Computed values

bond scission in Mo(NH3)(PF3)3* to give Mo(PF3)3* and NH3* on a β-Mo2N(001) slab terminated by Mo and N atoms / harmonic transition-state theory on r2SCAN+rVV10//rev-vdW-DF2 (remark: the same calculation in rev-vdW-DF2 missed its lab check on barriers) / log10 of the forward rate constant in s⁻¹ (200 °C) 13.0 / log10 of the forward rate constant in s⁻¹ (300 °C) 13.1 / log10 of the forward rate constant in s⁻¹ (400 °C) 13.1
monoclinic gallium sesquioxide, Co at the Ga position (CoGa), Ga site in a shell of 6 O, mean radius 2.00 Å, charge states 0 and -1 with net moments of 2 μB and 3 μB respectively, the 0 state being metastable / DFT-r2SCAN (remark: a lower electronic state was found; such values missed their lab check) / relaxation energy (charge 0, from the geometry of charge -1) 0.97 eV / Huang Rhys factor (charge 0, from the geometry of charge -1) 18 / effective phonon energy (charge 0, along the 0/-1 configuration coordinate) 46 meV / relaxation energy (charge -1, from the geometry of charge 0) 1.04 eV / Huang Rhys factor (charge -1, from the geometry of charge 0) 21 / effective phonon energy (charge -1, along the 0/-1 configuration coordinate) 43 meV
B interstitial in a-Ru80P20, largest interstitial voids as initial sites, relaxed, arithmetic mean over sites / DFT-r2SCAN (remark: a learned potential made the glass) / Bader charge of B (at rest) -0.07 e / Bader volume of B (at rest) 6.8 Å³ / magnetic moment of B (at rest) 0 μB / distance from B to its nearest atom (at rest) 2.10 Å
organosilica glass (SiCOH) with equimolar CH3 and Si (model composition Si22C22O33H66), reaction Si-CH3 + H2S → Si-SH + CH4 of one molecule with one Si-CH3 bond, for the bond with the lowest-energy transition state found / r2SCAN+rVV10 (remark: barely checked against measurements; the glass is a bond-switching model; probably about 0.2 eV too low, to judge by coupled cluster on molecules) / activation barrier (from the molecule's lowest state beside the bond) 2.18 eV
slab of Ge(111) whose top-layer atoms are each capped with one H, etch step (*Ge)3Ge(OH) + H2O(g) + H2O(g) → (*Ge)2Ge(OH)2 + *GeH + H2O(g) (H2O breaking the Ge-Ge back bond, with a second H2O as the proton's relay), computational cell spanning 1.25 nm² in the surface plane / r2SCAN+rVV10 / zero-point correction to the activation barrier (from the adsorbed state) -0.17 eV / zero-point correction to the transition-state energy (relative to the separated reactants) 0.04 eV / zero-point correction to the co-adsorption energy of both molecules before reaction 0.20 eV / zero-point correction to the reaction energy (from the separated reactants to the separated products) -0.02 eV
Si52N56H16 model of Si-rich a-SiN:H with 13% hydrogen content, reaction Si-Si + H2 → Si-H + H-Si of one molecule with one Si-Si bond, at one 2.37 Å bond picked as typical, with the attacked Si bonded to 2 N and 2 Si, and the leaving Si to 1 H, 2 N and 1 Si at angles of 100°, 114° and 119° to the bond / r2SCAN on r2SCAN+rVV10 geometries (remark: the same calculation in r2SCAN+rVV10 missed its lab check on reaction energies; the glass is a bond-switching model) / reaction energy (from the free gas and the empty glass, negative if favourable) 0.86 eV
loss of one H atom from adsorbed CH3CH2OH to the Ru(0001) surface, leaving CH3CH2O* and H*, at a chlorine precoverage of 5.9 atoms per nm², 1.02 nm² of surface per periodic cell / rev-vdW-DF2 (remark: this method missed its lab check on clean surfaces' barriers; any barrier to entering the layer is left out) / energy of the transition state relative to the gas-phase reactant -0.04 eV
Zn_i point defect near the interface of a-Al2O3 on a-InGa3Zn2O8, 1.6 Å into the amorphous Al2O3 from interface 2, bonded to 4 O at charge +2, Fermi level at the VBM of amorphous InGa3Zn2O8, against hcp Zn / HISS (remark: one site in one model; a hybrid's energy for a metal is a doubtful reference; not checked against measurements) / formation energy (charge +2) -7.34 eV
N substituting for O, with H added, near the a-Al2O3/a-InGaZn4O7 interface, a-InGaZn4O7 side of interface 1, d = 2.2 Å / DFT-HSE06 (remark: one site in one model; not checked against measurements) / binding energy (positive if bound) relative to a free H atom (charge 0 before and after) 4.21 eV / binding energy (positive if bound) relative to a free H atom (Fermi level at the CBM of amorphous InGaZn4O7) 3.49 eV
*CHCOH → *CCOH + *H on the Al/Ru-terminated RuAl(110) facet / rev-vdW-DF2 (remark: not checked against measurements) / reaction energy (each species adsorbed separately) 0.24 eV
clean Mo(110), surface Mo atom (bonded to 10 Mo, and to 2 C of the adsorbate; level with the adsorbate-free surface's top heavy atom; one of 3 alike) beside intact adsorbed Ru(acac)3, surface coverage 0.65 nm⁻² / r2SCAN on r2SCAN+rVV10 geometries (remark: partly dissociated, with a bond stretched by over 18%; at best metastable, as a reacted form is lower) / Bader charge of Mo (ground state) 0.21 e / Bader charge of Mo (with the core hole, counting its charge) -0.24 e / range of the initial-state Mo 3d5/2 shifts over the like atoms (highest less lowest) 0.17 eV
solid Hf(C9H20N3)2Cl2 (C9H20N3 has SMILES CCN=C([N-]C(C)(C)C)N(C)C), molecular crystal, P21/c, Z = 4 per primitive cell, hypothetical packing taken from the Zr analogue, ordered model of a disordered structure / PBE0-D4//rev-vdW-DF2 (remark: the same calculation in rev-vdW-DF2 missed its lab check on differences between like compounds) / static sublimation energy (no vibrations) 134.4 kJ/mol / sublimation enthalpy at 298 K (estimated as the static energy minus 2RT) 129.4 kJ/mol / D4 dispersion part of the static sublimation energy 136.3 kJ/mol
wurtzite-structure ZnO(0001), hydroxylated, with a bridging OH density of 5.6 nm⁻², reaction O-H* + O-ZnCl* → (O)2Zn* + HCl (later ligand exchange; following O-H* + ZnCl2 → O-ZnCl* + HCl; the grafted Zn is bonded to one O and one OH of the surface), calculated in a cell of 1.08 square nanometers / transition-state theory on RPBE//r2SCAN+rVV10 (remark: r2SCAN+rVV10 missed its lab check on barriers; the polar slab has an unscreened field; the saddle may be that of another motion) / log10 of the rate constant of crossing the barrier in s⁻¹ (100 °C) -15.3 / log10 of the rate constant of crossing the barrier in s⁻¹ (200 °C) -9.1 / log10 of the rate constant of crossing the barrier in s⁻¹ (300 °C) -5.1 / log10 of the rate constant of crossing the barrier in s⁻¹ (400 °C) -2.2
amorphous phase of In-Ga-Zn-O with 3:2:1 cation stoichiometry, In atom (bonded to 6 O; 2.71 Å from the defect) at interstitial H (charge -1; as a hydroxyl; nearest metals Ga at 2.4 Å, In at 2.7 Å, Ga at 2.8 Å, Ga at 3.0 Å and Ga at 3.0 Å) / DFT-r2SCAN (remark: such values missed their lab check, which had only other elements; a learned potential made the glass; metals trap two of the electrons, and in HSE06 such forms are almost never as stable as charge +1) / quadrupole coupling C_Q of ¹¹⁵In -234 MHz / field-gradient asymmetry η 0.85
clean Cu(100), surface Cu atom (bonded to 2 H and 8 Cu; 0.1 Å above the adsorbate-free surface's top heavy atom) beside the adsorbed product of the step H2 → H* + H* (H2 dissociates at a bond to H), surface coverage 0.99 nm⁻² / r2SCAN on r2SCAN+rVV10 geometries (remark: the product may have lower forms) / Bader charge of Cu (ground state) 0.14 e / Bader charge of Cu (with the core hole, counting its charge) 0.63 e
bixbyite diindium trioxide (Ia-3, No. 206), H–N complex (H_{i}–N_{O}), N↑ − N↓ equivalent to 1 μB at q = +1 and 0 μB at q = 0, higher-lying local minimum at q = 0 / DD-r2SCAN (remark: one charge is never the lowest (negative U); the host also self-traps holes; such values missed their lab check) / vertical emission energy if radiative (hole capture at charge 0) 1.09 eV / vertical photoionization energy (hole release from charge +1) 3.36 eV